Simulation summary

We ran DFT (r2SCAN) on LaMn6Al6 intermetallic (#44) (remark: metallic, and in good metals electrons carry most of the heat) and found that its Pugh ratio (K/G) is 1.13, its speed of sound (longitudinal) is 5.94 km s⁻¹, its transverse acoustic velocity is 3.79 km s⁻¹, its average speed of sound is 4.16 km s⁻¹, its Debye temp. is 488 K and its theoretical minimum κL is 1.2 W/m-K.
When C8H16N2O3 (P-1) is calculated with r2SCAN+rVV10, the Pugh ratio (K/G) is 2.73, the speed of sound (longitudinal) is 4.22 km s⁻¹, the transverse acoustic velocity is 2.09 km s⁻¹, the average speed of sound is 2.35 km s⁻¹, the Debye temp. is 351 K and the theoretical minimum κL is 1.2 W/m-K.
We ran r2SCAN+U on K2MnV4O12 (potassium manganese vanadium oxide) (#14) and found that its Pugh ratio (K/G) is 1.63, its speed of sound (longitudinal) is 4.51 km s⁻¹, its transverse acoustic velocity is 2.62 km s⁻¹, its average speed of sound is 2.91 km s⁻¹, its Debye temp. is 343 K and its theoretical minimum κL is 0.85 W/m-K.
When Eu2Cu6P5 (I4/mmm) is calculated with DFT (r2SCAN) (remark: metallic, and in good metals electrons carry most of the heat), the Pugh ratio (K/G) is 1.81, the speed of sound (longitudinal) is 5.11 km s⁻¹, the transverse acoustic velocity is 2.88 km s⁻¹, the average speed of sound is 3.21 km s⁻¹, the Debye temp. is 384 K and the theoretical minimum κL is 0.98 W/m-K.
When BiTaO4 (bismuth tantalum oxide) (#8) is calculated with DFT (r2SCAN), the Pugh ratio (K/G) is 2.51, the speed of sound (longitudinal) is 4.32 km s⁻¹, the transverse acoustic velocity is 2.20 km s⁻¹, the average speed of sound is 2.47 km s⁻¹, the Debye temp. is 296 K and the theoretical minimum κL is 0.79 W/m-K.
When La3GaSe2 (lanthanum gallium selenide) (#71) is calculated with r2SCAN+rVV10 (remark: metallic, and in good metals electrons carry most of the heat), the Pugh ratio (K/G) is 1.84, the speed of sound (longitudinal) is 4.28 km s⁻¹, the transverse acoustic velocity is 2.40 km s⁻¹, the average speed of sound is 2.67 km s⁻¹, the Debye temp. is 259 K and the theoretical minimum κL is 0.53 W/m-K.
We ran DFT (r2SCAN) on ZrFe4Ni (F-43m) (remark: metallic, and in good metals electrons carry most of the heat) and found that its Pugh ratio (K/G) is 2.12, its speed of sound (longitudinal) is 5.76 km s⁻¹, its transverse acoustic velocity is 3.10 km s⁻¹, its average speed of sound is 3.46 km s⁻¹, its Debye temp. is 435 K and its theoretical minimum κL is 1.2 W/m-K.
We ran DFT (r2SCAN) on Ti2PtCu2AuZn2 (#115) (remark: metallic, and in good metals electrons carry most of the heat) and found that its Pugh ratio (K/G) is 4.93, its speed of sound (longitudinal) is 4.35 km s⁻¹, its transverse acoustic velocity is 1.74 km s⁻¹, its average speed of sound is 1.97 km s⁻¹, its Debye temp. is 241 K and its theoretical minimum κL is 0.74 W/m-K.
We ran DFT (r2SCAN) on Ru2RhPt6 (C2/m) (remark: metallic, and in good metals electrons carry most of the heat) and found that its Pugh ratio (K/G) is 2.76, its speed of sound (longitudinal) is 4.75 km s⁻¹, its transverse acoustic velocity is 2.35 km s⁻¹, its average speed of sound is 2.63 km s⁻¹, its Debye temp. is 320 K and its theoretical minimum κL is 0.87 W/m-K.
We ran DFT (r2SCAN) on LaPt2Sn intermetallic (#194) (remark: metallic, and in good metals electrons carry most of the heat) and found that its Pugh ratio (K/G) is 2.76, its speed of sound (longitudinal) is 3.60 km s⁻¹, its transverse acoustic velocity is 1.78 km s⁻¹, its average speed of sound is 2.00 km s⁻¹, its Debye temp. is 211 K and its theoretical minimum κL is 0.50 W/m-K.
We ran DFT (r2SCAN) on Ba8Al10O5(BO3)12 (#2) and found that its Pugh ratio (K/G) is 1.98, its speed of sound (longitudinal) is 5.65 km s⁻¹, its transverse acoustic velocity is 3.11 km s⁻¹, its average speed of sound is 3.46 km s⁻¹, its Debye temp. is 437 K and its theoretical minimum κL is 1.2 W/m-K.
When AgMgScF6 (silver magnesium scandium fluoride) (#163) is calculated with DFT (r2SCAN), the Pugh ratio (K/G) is 3.12, the speed of sound (longitudinal) is 4.39 km s⁻¹, the transverse acoustic velocity is 2.08 km s⁻¹, the average speed of sound is 2.34 km s⁻¹, the Debye temp. is 289 K and the theoretical minimum κL is 0.82 W/m-K.
We ran r2SCAN+rVV10 on SrYCuTe3 (strontium yttrium copper telluride) (#63) and found that its Pugh ratio (K/G) is 3.42, its speed of sound (longitudinal) is 3.21 km s⁻¹, its transverse acoustic velocity is 1.47 km s⁻¹, its average speed of sound is 1.66 km s⁻¹, its Debye temp. is 160 K and its theoretical minimum κL is 0.36 W/m-K.
We ran DFT (r2SCAN) on cubic CaTiO3 and found that its Pugh ratio (K/G) is 1.67, its speed of sound (longitudinal) is 9.42 km s⁻¹, its transverse acoustic velocity is 5.43 km s⁻¹, its average speed of sound is 6.03 km s⁻¹, its Debye temp. is 797 K and its theoretical minimum κL is 2.2 W/m-K. In experiments on CaTiO3 (Pnma), the Debye temperature is 750 K (calorimetric, from low-temperature heat capacity). In experiments on CaTiO3 (perovskite, Pnma), the longitudinal speed of sound is 8.84 km/s (isotropic aggregate value) and the transverse speed of sound is 5.07 km/s (isotropic aggregate).
We ran DFT (r2SCAN) on YAu2Ga2 intermetallic (#129) (remark: metallic, and in good metals electrons carry most of the heat) and found that its Pugh ratio (K/G) is 4.00, its speed of sound (longitudinal) is 3.74 km s⁻¹, its transverse acoustic velocity is 1.62 km s⁻¹, its average speed of sound is 1.83 km s⁻¹, its Debye temp. is 202 K and its theoretical minimum κL is 0.53 W/m-K.
When SrLa4Se5 (strontium lanthanum selenide) (#12) is calculated with r2SCAN+rVV10 (remark: metallic, and in good metals electrons carry most of the heat), the Pugh ratio (K/G) is 1.91, the speed of sound (longitudinal) is 4.38 km s⁻¹, the transverse acoustic velocity is 2.43 km s⁻¹, the average speed of sound is 2.71 km s⁻¹, the Debye temp. is 264 K and the theoretical minimum κL is 0.55 W/m-K.